Computed values

Formula	Symmetry	Case	Functional	Remark	²⁵Mg Fermi contact term a_iso [MHz]	Anisotropic ²⁵Mg hyperfine coupling constant b (A∥ = a + 2b) [MHz]
cubic magnesium monoxide (MgO)	#225	Cu-on-Mg substitution, charge +1, spin 1, about Oh symmetry, nucleus: Mg with 6 O at 2.08 to 2.11 Å, 2.98 Å from the atom with the most spin, mean of 12 alike	r2SCAN on HSE06 geometries	the isotropic part lacks core polarization	0.47	-0.11
4H-SiC	P63mc	Mg on Si's site next to Mg on Si's site, 4H polytype, charge 0, spin 2, on the hexagonal site of Si and the quasi-cubic site of Si, about C1 symmetry, nucleus: Mg with 4 C at 2.06 to 2.13 Å, part of the defect, 2.06 Å from the atom with the most spin	DD-PBE0 on HSE06 geometries	a state with opposed spins is lower; the ground state is unsure; the isotropic part lacks core polarization	4.38	0.59